First-principles data

rigid-ion Morse (force field) predicts that TiSiO$_4$ (space group Cmmm, no. 65) has a bulk elastic modulus of 268 GPa.
PBE gives the (10-10) surface of MnNiTe2 (space group P-3m1) (14.1 Å film) an average DOS within approximately ±0.2 eV of the Fermi level of 0.551 states/eV per atom, a spin polarisation near the Fermi level of 17.42 % and a maximum site-projected spin moment of 3.816 μB.
HSE06@PBE gives B$_3$N$_2$P (space group Imm2, no. 44) a computed E$_g$^dir of 1.439 eV.
HSE06 gives an ultrathin sheet of BiSb$_3$Se$_3$Te$_3$ (space group Cm, no. 8) (thickness 1 layer) a computed band gap of 1.17 eV.